With DFT-PBEsol, we obtain for YZr8 [P6/mmm] a density of states within about 0.2 eV of the Fermi level of 0.776 states/eV per atom, a shear modulus (Hill average) of 47.88 GPa, a Young's modulus (Hill average) of 122.6 GPa, an elastic constant C11 of 168.4 GPa, an elastic constant C12 of 66.77 GPa and an elastic constant C13 of 43.46 GPa.

With MGGAC, we obtain for Mo2CoNi2Si4 [P3m1] a density of states within about 0.2 eV of the Fermi level of 0.441 states/eV per atom.

With rev-vdW-DF2, we obtain for AgSb2Se4 [R-3m] (remark: doubtful) a density of states within about 0.2 eV of the Fermi level of 0.465 states/eV per atom.

With AM05, we obtain for VHg [R-3m] (remark: not the ground state) a density of states within about 0.2 eV of the Fermi level of 1.204 states/eV per atom, a mean Fermi velocity of 2.742 10⁵ m/s, a spin polarisation near the Fermi level of 8.56 %, a largest spin moment on one atom of 0.431 μB and an energy relative to the P21/m structure of 205.1 meV/atom.

With HSEsol, we obtain for IrGe [P63/mmc] a density of states within about 0.2 eV of the Fermi level of 0.285 states/eV per atom, a mean Fermi velocity of 9.998 10⁵ m/s and an energy relative to the Pnma structure of 89.84 meV/atom.

With DFT (r2SCAN), we obtain for Pd5Ag [C2/m] (biaxially strained by +2% in the (001) plane, cell otherwise fixed) a density of states within about 0.2 eV of the Fermi level of 1.675 states/eV per atom and a mean in-plane stress, positive in tension of 6.589 GPa.

With hybrid DFT (HSE06), we obtain for MgLa2NiIn [P4/mmm] ([110]–[001] shear strain: +1.5%) a density of states within about 0.2 eV of the Fermi level of 0.618 states/eV per atom, an energy relative to the unstrained cell of 0.491 meV/atom and a shear stress of 0.369 GPa.

Calculations on Mg2Y6N [Fm-3m] with hybrid DFT (HSE06) yield a density of states within about 0.2 eV of the Fermi level of 0.542 states/eV per atom.